Calculated properties

At the HSE06+D3(BJ) level, TiPtS2Se2 (space group No. 164) (at 3 gigapascals) shows a V/N of 17.9 Å³ per atom.
At the HSE level, LiFeCl4 (space group No. 82) (remark: doubtful: it relaxed to a cell whose proportions differ from the given one's by over 8%) shows a V/N of 30.6 Å³ per atom.
According to SevenNet-0 (machine-learned potential), CaGeSeO6 (space group No. 149) has a V/N of 12.1 Å³ per atom.
At the GGA-PBEsol level, Sr2CuAgP2 (space group No. 187) shows a V/N of 21.4 Å³ per atom.
According to GGA-PBEsol, Ga2Al3N3P2 (space group No. 160) (at 2.5 gigapascals) has a V/N of 13.8 Å³ per atom.
According to r2SCAN+rVV10, Fe2Ga2S5 (space group P-3m1) (remark: not the ground state) has a V/N of 18.9 Å³ per atom.
According to GGA-PBEsol, Sr3SSe2 (space group No. 164) (at 0.5 gigapascals) has a V/N of 28.4 Å³ per atom.
According to r²SCAN, KScGeBr3Cl3 (space group No. 1) has a V/N of 31.7 Å³ per atom.
According to DFT-LDA, zinc blende beryllium monosulfide (uniaxial strain ∥ [110]: -1%) has a V/N of 13.8 Å³ per atom.
At the GGA-PBEsol level, ZrTiBSe (space group R3m) shows a V/N of 15.4 Å³ per atom.
According to MACE-MPA-0 (machine-learned potential), Al2BP3 (space group No. 44) has a V/N of 17.6 Å³ per atom.
According to r²SCAN, LiAg2SbS4 (space group I-4) (+1% uniaxial strain along [110]) has a V/N of 23.4 Å³ per atom.
According to HISS, Sc2PdAg (space group Immm) has a V/N of 19.1 Å³ per atom.
According to rVV10, SiCl3 (space group No. 148) (at 4 gigapascals) has a V/N of 23.1 Å³ per atom.
At the r²SCAN level, Pt2AuZn3 (space group No. 123) (at 1.5 gigapascals) shows a V/N of 14.6 Å³ per atom.
According to GGA-PBEsol, Ge2Si (space group No. 189) has a V/N of 17.5 Å³ per atom.